Computed values

Crystal  Symmetry  Functional  Cell volume per atom [Å3/atom]
RbScF4  Cmcm, orthorhombic  r2SCAN  17.7
Sc2Ge3Te  Cmcm, orthorhombic  r2SCAN  20.3
NaIr5Zn2Al2As  P4/nmm  r2SCAN  15.4
BiAsSe  Pnma, orthorhombic  r2SCAN+rVV10  26.4
Ag6CrCl8  I4/mmm, tetragonal  r2SCAN  22.5
Cs4Ge9  I4mm, tetragonal  HSE06  37.6
pyrochlore Sc2Ge2O7  -  r2SCAN  10.1
SrSi4O9  P321, trigonal  r2SCAN  11.3